Simulation summary

crystal  symmetry  case  theory  remark  result
Al3Lu  Pm-3m  0.2 at.% excess Lu  PBEsol + dilute-defect thermodynamics  the same calculation in r2SCAN missed its lab check on diffusion in compounds; a lower path may exist  effective activation energy at 300 °C of diffusion by the Lu vacancy, formation plus migration 6.52 eV; effective activation energy at 300 °C of diffusion by the Al antisite-vacancy pair, formation plus migration 9.88 eV; effective activation energy at 300 °C of diffusion by the divacancy, formation plus migration 5.57 eV; effective activation energy at 300 °C of diffusion by the Lu interstitial, formation plus migration 2.77 eV
LuSi  Cmcm  0.2 at.% excess Si  PBEsol + dilute-defect thermodynamics  the same calculation in r2SCAN missed its lab check on diffusion in compounds  effective activation energy at 300 °C of diffusion by the Lu vacancy, formation plus migration (along b) 3.91 eV; effective activation energy at 300 °C of diffusion by the Lu interstitial, formation plus migration (along b) 9.38 eV; effective activation energy at 300 °C of diffusion by the Si interstitial, formation plus migration (along b) 3.45 eV